monoclinic RbUO3Cl in No. 11 by DFT-r2SCAN => ΔEf -2.93 eV per atom
tetragonal Sc2TiRh4Be in No. 123, non-spin-polarized by DFT-r2SCAN => bulk modulus B0 173 GPa
tetragonal CsK2LiSe4 in No. 140 by DFT-r2SCAN => magnetic moment per atom 0.00 μB per atom
tetragonal BaZn2Ge2 in No. 139 by DFT-PBE => magnetic moment per atom 0.00 μB per atom
CsRbCl in P4/nmm by r2SCAN+rVV10 => magnetic moment per atom 0.00 μB per atom
rhombohedral Bi2B2O3Te3 in No. 155 by r2SCAN+rVV10 => D_calc 6.21 g/cc, decomposition energy ΔEd (compound minus competing phases) 39 meV per atom, cohesive energy (E_coh) 4.76 eV per atom
CsLuTiO4 in P4/nmm by DFT-HSE06 => volume 15.8 Å^3/atom
tetragonal CsAgF2 in No. 140 by DFT-r2SCAN => volume 21.8 Å^3/atom
monoclinic Cu2FeVO4 in No. 11 by DFT-r2SCAN => ΔEf -1.54 eV per atom
Li4UO5 in I4/m by DFT-r2SCAN => volume 9.9 Å^3/atom
tetragonal PTeO4F in No. 85 by DD-r2SCANH with spin-orbit coupling => DD-r2SCANH minimum direct gap minus fundamental gap 0.04 eV
orthorhombic Hf2VN3 in No. 71 by DFT-r2SCAN => bulk modulus B0 260 GPa
rhombohedral Na9Ba4O in No. 146 by DFT-PBEsol => ΔEf -0.36 eV per atom
rhombohedral Ce2Co3Be in No. 166 by DFT-PBE => bulk modulus B0 122 GPa
monoclinic Li3OsO4 in No. 13 by DFT-r2SCAN => maximum local magnetic moment 1.24 μB, μ_0M_s 0.00 T, lowest energy among non-FM spin configurations, referenced to FM -40 meV per magnetic atom
tetragonal BaAu2Se2 in No. 141 by DFT-HSE06 => calculated smallest direct band-gap energy Eg,dir 2.23 eV
Cr2O3F in P1 by r2SCAN+U => maximum local magnetic moment 2.30 μB, lowest energy among non-FM spin configurations, referenced to FM 16 meV per magnetic atom
tetragonal MgBe(SO4)2 in No. 81 by G0W0 from r2SCAN => lowest direct r2SCAN+G0W0 bandgap 10.06 eV, Eg,dir − Eg (G0W0 on r2SCAN) 0.03 eV
tetragonal beryllium chloride (BeCl2) in No. 122 by r2SCAN+U => magnetic moment per atom 0.00 μB per atom
CaLaAl4 in F-43m by DFT-r2SCAN => magnetic moment per atom 0.00 μB per atom
monoclinic Li7Si2O6(AsO4) in No. 8, element: Li, temperature: 800, vacancies: 2 by PET-MAD, by classical dynamics => activation energy for Li diffusion with 2% Li vacancies from MD with a universal potential 1.19 eV
trigonal RbYbLuF6 in No. 156 by DFT-HSE06 => calculated VBM–CBM gap 1.81 eV
orthorhombic PbSnF8 in No. 65 by DFT-HSE06 => calculated smallest direct band-gap energy Eg,dir 4.07 eV
Fe2BeB2 in P4/mbm by DFT-r2SCAN => ΔEf -0.30 eV per atom
trigonal CePt2Be2 in No. 164 by DFT-PBE => volume 17.7 Å^3/atom
rhombohedral Be11C4N2 in No. 166 by DFT-r2SCAN => calculated VBM–CBM gap 1.37 eV
orthorhombic Mn4VO5 in No. 71 by r2SCAN+U => volume 10.8 Å^3/atom
MgSeO3 in Pnma by DFT-HSE06 => calculated VBM–CBM gap 5.61 eV
cubic Nd3Pt3Sb4 in No. 220 by r2SCAN+rVV10 => volume 24.2 Å^3/atom
monoclinic aluminum antimonate (AlSbO4) in No. 13 by DFT-r2SCAN => volume 10.0 Å^3/atom
zavaritskite (BiOF) in P4/nmm by DFT-r2SCAN => D_calc 9.31 g/cc, decomposition energy ΔEd (compound minus competing phases) -23 meV per atom, cohesive energy (E_coh) 3.94 eV per atom; vs experimental value: density 9.21 g/cm³ (zavaritskite, calculated from X-ray cell)
tetragonal PtBe2Al in No. 139 by DFT-r2SCAN => ΔEf -0.53 eV per atom